{"compound": "cesium dichloroiodide (CsICl2)", "space_group": "R-3m, #166", "method": "r2SCAN+rVV10", "density [g/cm³]": 4.01, "energy above competing phases [meV/atom]": -52, "cohesive energy [eV/atom]": 2.60, "experimental value": "density = 3.86 g/cm³"}
{"compound": "Al2AuTi", "space_group": "P4/mmm, #123", "method": "PBEsol", "volume [Å³ per atom]": 15.5}
{"compound": "Cu2LaP2", "space_group": "I4/mmm, #139", "system": "without spin polarization", "method": "r2SCAN+rVV10", "volume [Å³ per atom]": 16.9}
{"compound": "uncomplexed tin point defect in the polar HfO2 polymorph with μ(O) at −2 eV relative to its reference", "method": "VASP (HSE06 single points, Freysoldt)", "remark": "Fermi level 2 eV below the conduction edge", "formation energy [eV]": 0.511}
{"compound": "Ta2Pt", "space_group": "P4/nmm", "method": "r2SCAN", "net magnetic moment [μB per atom]": 0.00}
{"compound": "CaDy2S6Th", "space_group": "P21/m, #11", "method": "r2SCAN", "bulk modulus [GPa]": 78}
{"compound": "ZnSc2Ga2O7", "space_group": "R3m", "system": "(11-20) surface", "method": "r2SCAN", "surface energy [J/m²]": 1.30}
{"compound": "BaPd2", "space_group": "P6/mmm, #191", "system": "(10-11)-oriented surface", "method": "PBE", "work function [eV]": 3.55}
{"compound": "GaP doped to 10^17 cm⁻³ with zinc, grown at 500 °C in 10^−1 bar of hydrogen with the anion chemical potential a fraction 0.7 of the way from the anion-poor to the anion-rich limit, and subsequently annealed at 475 °C", "method": "Our DFT code (r2SCAN)", "log10 of the holes per cm³": 16.98, "supersaturation [eV]": -0.618}
{"compound": "CuOPTh", "space_group": "P4/nmm, #129", "method": "r2SCAN+rVV10", "volume [Å³ per atom]": 15.6}
{"compound": "LaSiTc", "space_group": "P4/nmm, #129", "method": "r2SCAN", "states at Fermi level [per eV per atom]": 0.53}
{"compound": "InGaS3", "space_group": "P-3m1", "system": "(0001) surface", "method": "HSE06, with the vacuum from r2SCAN+rVV10", "ionisation energy by HSE06 at the most stable face [eV]": 5.73, "electron affinity by HSE06 [eV]": 4.06}
{"compound": "PTlZr2", "space_group": "R-3m, #166", "method": "r2SCAN+rVV10", "formation energy [eV per atom]": -0.92}
{"compound": "PbMgGe2Cl14", "space_group": "P-31c", "system": "(0001) surface, against: Si", "method": "band alignment in DD-RSH-CAM (as a correction to r2SCAN+rVV10)", "barrier for electrons from silicon by DD-RSH-CAM [eV]": -1.10, "barrier for holes from silicon by DD-RSH-CAM [eV]": 5.04, "limiting barrier from silicon by DD-RSH-CAM [eV]": -1.10}
{"compound": "Ba6Lu2O18W3", "space_group": "R-3m, #166", "method": "r2SCAN", "net magnetic moment [μB per atom]": 0.00}
{"compound": "AlTb", "space_group": "Pbcm, #57", "method": "r2SCAN", "remark": "4f moments left out", "net magnetic moment [μB per atom]": 0.00}
{"compound": "Li4Po6Sc5Te4", "space_group": "P-3m1, #164", "system": "(0001)-oriented surface", "method": "r2SCAN+rVV10", "surface energy [J/m²]": 0.19}
{"compound": "F7SbZn", "space_group": "Imma, #74", "method": "r2SCAN+rVV10", "density [g/cm³]": 4.01, "energy above competing phases [meV/atom]": 17, "cohesive energy [eV/atom]": 3.72}
{"compound": "AsTiZr", "space_group": "P4/nmm, #129", "system": "(100)-oriented surface", "method": "PBE", "work function [eV]": 3.71}
{"compound": "niobium-doped MoSe2 with a dopant concentration of 10^20.67 cm⁻³, grown at 1100 °C and anion share 0.7", "method": "VASP (PBEsol with hybrid band edges)", "log10 of the holes per cm³": 20.67, "acceptor level [eV]": 0.147, "log10 of the solubility per cm³": 20.77, "supersaturation [eV]": -0.0627}
{"compound": "CrNpO6Sr2", "space_group": "I4/m, #87", "method": "r2SCAN+U", "net magnetic moment [μB per atom]": 0.00}
{"compound": "C2F5La4", "space_group": "Immm, #71", "method": "r2SCAN+rVV10", "density [g/cm³]": 5.56, "cohesive energy [eV/atom]": 6.15, "states at Fermi level [per eV per atom]": 0.221}
{"compound": "okayamalite (B2Ca2O7Si)", "method": "r2SCAN+rVV10", "formation energy [eV per atom]": -3.13}
{"compound": "Sn incorporated into Al40Ga6In2N48", "method": "HSE (32% exact exchange)", "energy over the unstrained binaries [meV per cation]": 30}